Calculated properties

According to LDA, an Ir dopant on a Cr site (Ir(Cr)) in rocksalt CrN [Fm-3m] (1 of 16 replaced) (remark: not the ground state) has a density of states N(E) averaged over approximately EF ± 0.4 eV of 1.053 states/eV per atom and a spin polarisation in the vicinity of the Fermi level of 49.47 %.
According to PBEsol, a Hg dopant on a Zn site (Hg(Zn)) in Ti3WZn2 [P4/mmm] (1 of 8 replaced) has a density of states N(E) averaged over approximately EF ± 0.4 eV of 0.866 states/eV per atom.
According to LDA, a Hg dopant on a B site (Hg(B)) (next to 2 As and 2 Sb) in B5P2As2Sb [Imm2] (1 of 25 replaced) (remark: doubtful) has a total spin moment per cell of 0.094 Bohr magnetons and a max. atomic spin moment ms of 0.024 Bohr magnetons.
According to r2SCAN, a neutral Ag-on-Se antisite (Ag(Se)) (4-fold site) in Ba2Ag2Se3 [P-1] (supercell size: 28 atoms, reference: pure elements) has a formation enthalpy of 3.58 eV.
At the HISS level, a Li dopant on an In site (Li(In)) in alpha′-Ag3In [Pm-3m] (1 of 8 replaced) shows a density of states N(E) averaged over approximately EF ± 0.4 eV of 0.237 states/eV per atom.
At the PBEsol level, the (11-20) surface of Cr4GeC2As [P-6m2] (7.3 Å thick film) (remark: doubtful) shows a density of states N(E) averaged over approximately EF ± 0.2 eV of 0.904 states/eV per atom.
At the MS-PBEl level, Nb5Pd2 [I4/mmm] shows a theoretical E_gap of 0.00 eV.
At the PBEsol level, a Pd dopant on a Ni site (Pd(Ni)) (next to 12 Ni) in Fe3Ni13 [P-6m2] (1 of 39 replaced) shows a density of states N(E) averaged over approximately EF ± 0.4 eV of 1.029 states/eV per atom, a spin polarisation in the vicinity of the Fermi level of -56.27 %, a total spin moment per cell of 48.74 Bohr magnetons and a max. atomic spin moment ms of 2.845 Bohr magnetons.
According to HISS+SOC, the (11-20) surface of In2Ga2PSb3 [P3m1] (4.3 Å film) has an ionization potential of 5.69 eV.
At the HSE06 level, Ba2CaAlGaP4 [Cm] shows a mean Al–neighbor distance (4 nearest neighbors) of 2.428 Å and a mean Ga–neighbor distance (4 nearest neighbors) of 2.443 Å.
At the PBEsol level, Sn substituting for As in Sc4SiAsS2 [P2/m] (1 in 4) (remark: doubtful: the average over energy may be far from the value at the Fermi level itself, and can even change the other way) shows a density of states N(E) averaged over approximately EF ± 0.4 eV of 0.313 states/eV per atom.
According to HSE06, the (110) surface of CaAu3Sn3 [P2_1/m] (8.0 Å thick film) has a density of states N(E) averaged over approximately EF ± 0.2 eV of 0.287 states/eV per atom.
At the MACE-MPA-0 (machine-learned potential) level, Ag6AsPO8 [R3] shows an isotropic shear modulus μ (Hill approximation) of 10.82 GPa, a Hill-averaged Young's modulus of 30.61 GPa, a maximum zone-centre vibrational frequency of the computational cell of 906.4 cm⁻¹, an excess enthalpy over a mechanical mixture of R3c Ag3PO4 and R3c Ag3AsO4 of 2.051 meV atom⁻¹, a Poisson's ratio from the Hill-averaged bulk and shear moduli of 0.415 and a longitudinal wave velocity of the polycrystalline aggregate of 3.493 km s⁻¹.
At the r2SCAN level, Pb substituting for Pd (site 1 of 2) in D022 VPd3 [I4/mmm] (1 in 24) shows an a-axis length of 3.895 Å, a c-axis length of 7.791 Å, an average distance from the dopant site to its 12 nearest neighbors of 2.823 Å and a change in cell volume per atom of 2.263 %.
According to HSEsol+SOC, the (100) surface of ordered GeS0.5Te0.5 [P2_1/m] (17.3 Å thick film) has an ionization potential of 4.75 eV.
According to PET-MAD-S 1.6 (machine-learned potential), the (010) surface of Na2HgF4 [C2/m] (5.1 Å thick film) has a γ_surf of 0.51 J/m2.